compound	symmetry	system	measured	method	remark	result
tetragonal SrHfO3	I4/mcm	Zr substituting for Hf, 1 in 8	undoped SrHfO3 (cubic perovskite, Pm-3m): band gap = 6.1 eV	HSE	-	theoretical widest gap near the Fermi level 5.634 eV; theoretical gap between filled and empty levels 5.634 eV
Sn₂PbSe₂Te	P3m1, No. 156	-	-	PET-OMat-S (machine-learned potential)	without LO-TO splitting	highest zone-center phonon frequency 143 cm⁻¹
Hf3Zr3C4N2	P-3m1	S substituting for N, 1 in 6	-	vdW-DF3-opt2	-	density of states within about 0.4 eV of the Fermi level 0.197 states/eV per atom
Mn2IrPtSn2	P-4m2	-	-	r²SCAN	-	volume 19.7 Å³ per atom
CdV₂Br₆	-	neutral Br monovacancy (next to 3 V) in a sheet, 27-atom cell	-	HISS	not the ground state	electron affinity 3.17 eV
ordered W₀.₂Mo₀.₈Rh	P4/mmm, No. 123	-	-	optPBE-vdW	-	formation energy -0.18 eV per atom
CuAgLa	-	thin (110)-oriented layer, about 8 Å thick (on the ordered crystal's own axes), with Y for the outermost La	-	HSE	-	theoretical band gap 0.00 eV
AlCu₄Ti₃	Pmm2, No. 25	Ge atom occupying an Al lattice site, 1 in 4	-	GGA-PBEsol	-	substitution energy -0.08 eV